r²SCAN with half a core hole gives an O atom (neighbours Ga at 1.85 Å (which has 4 O), Zn at 2.05 Å (5 O), In at 2.17 Å (5 O), In at 2.42 Å (5 O)) in non-crystalline InGaZnO₄ (non-defective cell, melt-quench realization 6, spectrum broadened by 1 eV, photon energies calibrated using the experimental ZnO peak) (remark: such values missed their lab check; a learned potential made the glass) an O K-edge XANES onset energy at σ = 0.25 Mb of 531.86 eV, an O K-edge absorption centroid position in the 528–548 eV window of 538.73 eV, an energy of the 1st of 3 peaks in the oxygen K-edge X-ray absorption spectrum of 535.2 eV, an energy of the 2nd of 3 peaks in the O K-edge XANES of 537.6 eV and an O K-edge absorption peak energy (3rd of 3 peaks) of 541.7 eV. r²SCAN with a full core hole predicts that the mean spectrum of 8 random O atoms in amorphous InGaZnO_x (In/Ga/Zn molar ratio 1/2/1) (non-defective cell, melt-quench realization 4, spectrum broadened by 1 eV, photon energies calibrated using the experimental ZnO peak) (remark: such values missed their lab check; a learned potential made the glass) has an O K-edge XANES onset energy at σ = 0.25 Mb of 532.22 eV, an O K-edge absorption centroid position in the 528–548 eV window of 538.55 eV and a X-ray energy at which the O K-edge absorption has its only peak of 534.3 eV. r²SCAN with half a core hole gives an O atom (of a hydroxyl; neighbours Ga at 1.92 Å (which has 5 O), Zn at 2.07 Å (4 O), In at 2.52 Å (5 O); H at 0.992 Å; 0.99 Å from the defect) at interstitial H (charge +1; as a hydroxyl; nearest metals Zn at 2.3 Å, Ga at 2.4 Å, Zn at 2.7 Å, In at 2.8 Å and Ga at 2.9 Å) in amorphous InGaZnO_x (In/Ga/Zn molar ratio 3/1/2) (spectral broadening 1 eV, measured ZnO peak used as the energy calibration standard) (remark: such values missed their lab check; a learned potential made the glass) an O K-edge XANES onset energy at σ = 0.25 Mb of 534.53 eV, an O K-edge absorption centroid position in the 528–548 eV window of 540.14 eV, an energy of the 1st of 2 peaks in the oxygen K-edge X-ray absorption spectrum of 539.5 eV and an energy of the 2nd of 2 peaks in the O K-edge XANES of 541.4 eV. r²SCAN with a full core hole gives an O atom (neighbours In at 2.17 Å (which has 4 O), In at 2.20 Å (6 O), In at 2.21 Å (5 O), In at 2.42 Å (5 O); 2.63 Å from the defect) at an O vacancy (charge 0; the missing O was bonded to 3 In; nearest metals In at 1.8 Å, In at 2.2 Å, In at 2.3 Å, In at 2.8 Å and Ga at 3.8 Å) in amorphous In-Ga oxide (In:Ga = 3:1) (1 eV broadening, energy scale calibrated to ZnO's measured peak) (remark: such values missed their lab check; a learned potential made the glass) an O K-edge XANES onset energy at σ = 0.25 Mb of 530.87 eV, an O K-edge absorption centroid position in the 528–548 eV window of 537.80 eV, an energy of the 1st of 4 peaks in the oxygen K-edge X-ray absorption spectrum of 532.8 eV, an energy of the 2nd of 4 peaks in the O K-edge XANES of 535.2 eV, an O K-edge absorption peak energy (3rd of 4 peaks) of 537.6 eV and an O K-edge XANES peak energy (peak 4 of 4) of 544.8 eV.